Computed values

Pd2Au3In2 in C2/m, No. 12 / DFT-PBEsol / Debye temperature derived from elastic moduli: 198.5 K